{"formula": "gaseous CN⁺", "case": "triplet, cation of: cyano radical", "xc": "ωB97X-D3(BJ)", "Hirshfeld charge on C [e]": 0.68, "Hirshfeld charge on N [e]": 0.33, "Hirshfeld Nα − Nβ for the C atom": 1.22, "Hirshfeld Nα − Nβ for the N atom": 0.78}
{"formula": "gaseous CClBr2⁺", "case": "singlet, cation of: dibromochloromethyl radical", "xc": "ωB97X-D3(BJ)", "Hirshfeld charge on C [e]": 0.09, "Hirshfeld charge on Cl [e]": 0.26, "q_Hirshfeld per Br atom [e]": 0.32}
{"formula": "gaseous CH2F⁺", "case": "singlet, cation of: fluoromethyl radical", "xc": "ωB97X-D3(BJ)", "Hirshfeld charge on C [e]": 0.47, "q_Hirshfeld per H atom [e]": 0.18, "Hirshfeld charge on F [e]": 0.17}
{"formula": "gaseous CHCl3⁻", "case": "doublet, in loosely held pieces, anion of: trichloromethane", "xc": "ωB97X-D3(BJ)", "Hirshfeld charge on C [e]": -0.10, "Hirshfeld charge on H [e]": 0.04, "least positive Hirshfeld partial charge among the chlorine atoms [e]": -0.80, "maximum Hirshfeld atomic charge q_max(Cl) [e]": -0.07, "Hirshfeld Nα − Nβ for the C atom": 0.66, "Hirshfeld Nα − Nβ for the H atom": 0.04}
{"formula": "gaseous CCl⁻", "case": "triplet, anion of: chloromethylidyne radical", "xc": "ωB97X-D3(BJ)", "Hirshfeld charge on C [e]": -0.63, "Hirshfeld charge on Cl [e]": -0.37, "Hirshfeld Nα − Nβ for the C atom": 1.76, "Hirshfeld Nα − Nβ for the Cl atom": 0.24}
{"formula": "gaseous CFI3⁻", "case": "doublet, anion of: fluorotriiodomethane", "xc": "ωB97X-D3(BJ)", "Hirshfeld charge on C [e]": -0.06, "Hirshfeld charge on F [e]": -0.08, "q_Hirshfeld per I atom [e]": -0.28, "Hirshfeld Nα − Nβ for the C atom": 0.15, "Hirshfeld Nα − Nβ for the F atom": -0.01, "Hirshfeld spin population on each I atom": 0.28}
{"formula": "gaseous CClBrI", "case": "name: bromochloroiodomethyl radical", "xc": "ωB97X-D3(BJ)", "Hirshfeld charge on C [e]": -0.10, "Hirshfeld charge on Cl [e]": 0.01, "Hirshfeld charge on Br [e]": 0.02, "Hirshfeld charge on I [e]": 0.07, "Hirshfeld Nα − Nβ for the C atom": 0.61, "Hirshfeld Nα − Nβ for the Cl atom": 0.15}
{"formula": "gaseous CH2I2", "case": "name: diiodomethane", "xc": "ωB97X-D3(BJ)", "Hirshfeld charge on C [e]": -0.12, "q_Hirshfeld per H atom [e]": 0.06, "q_Hirshfeld per I atom [e]": 0.00}
{"formula": "gaseous CH2Cl2⁻", "case": "doublet, in loosely held pieces, anion of: dichloromethane", "xc": "ωB97X-D3(BJ)", "Hirshfeld charge on C [e]": -0.13, "q_Hirshfeld per H atom [e]": 0.04, "least positive Hirshfeld partial charge among the chlorine atoms [e]": -0.85, "maximum Hirshfeld atomic charge q_max(Cl) [e]": -0.10, "Hirshfeld Nα − Nβ for the C atom": 0.74, "minimum H atomic spin population (Hirshfeld)": 0.04}
{"formula": "gaseous CBr", "case": "name: bromomethylidyne radical", "xc": "ωB97X-D3(BJ)", "Hirshfeld charge on C [e]": -0.09, "Hirshfeld charge on Br [e]": 0.09, "Hirshfeld Nα − Nβ for the C atom": 0.83, "Hirshfeld Nα − Nβ for the Br atom": 0.17}
{"formula": "gaseous CBrI2⁺", "case": "singlet, cation of: bromodiiodomethyl radical", "xc": "ωB97X-D3(BJ)", "Hirshfeld charge on C [e]": -0.02, "Hirshfeld charge on Br [e]": 0.28, "q_Hirshfeld per I atom [e]": 0.37}
{"formula": "gaseous COBr2", "case": "name: carbonyl bromide", "xc": "ωB97X-D3(BJ)", "Hirshfeld charge on C [e]": 0.13, "Hirshfeld charge on O [e]": -0.19, "q_Hirshfeld per Br atom [e]": 0.03}
{"formula": "gaseous CHBr2⁻", "case": "singlet, anion of: dibromomethyl radical", "xc": "ωB97X-D3(BJ)", "Hirshfeld charge on C [e]": -0.35, "Hirshfeld charge on H [e]": -0.01, "q_Hirshfeld per Br atom [e]": -0.32}